First-principles data

crystal & system & method & remark & result \\
\hline
dissociation of adsorbed HCOOH into adsorbed HCOO and H on PF$_3$-precovered Ru(0001) (2.9 PF$_3$ per nm²) & 1.02 nm² cell & harmonic transition-state theory on optB88-vdW//rev-vdW-DF2 & the same calculation in rev-vdW-DF2 missed its lab check on clean surfaces' barriers & log10 of the forward rate constant in s⁻¹ (200 °C) 10.9; log10 of the forward rate constant in s⁻¹ (300 °C) 11.3; log10 of the forward rate constant in s⁻¹ (400 °C) 11.6; log10 of the backward rate constant in s⁻¹ (300 °C, per site at unit coverages) 2.6 \\
the reaction Rh(EtCp)(CO)2* + H* → Rh(CO)2* + EtCpH* on Rh(111) precovered with 10.2 H per nm² & 1.57 nm² cell, EtCpH: 1-ethylcyclopentadiene & harmonic transition-state theory on r²SCAN+rVV10//rev-vdW-DF2 & the same calculation in rev-vdW-DF2 missed its lab check on clean surfaces' barriers; the barrier may be too high, as the path starts above the reactants' lowest state; the slab's lower magnetic state isn't used; may be too fast, as any rise to the separated fragments isn't counted & log10 of the forward rate constant in s⁻¹ (200 °C, per site at unit coverages) -6.4; log10 of the forward rate constant in s⁻¹ (300 °C, per site at unit coverages) -2.9; log10 of the forward rate constant in s⁻¹ (400 °C, per site at unit coverages) -0.4 \\